r2SCAN+SOC run on antiperovskite Sr3SnO in Pm-3m, -2.4% biaxial strain in the (001) plane finished: volume = 26 Å³/atom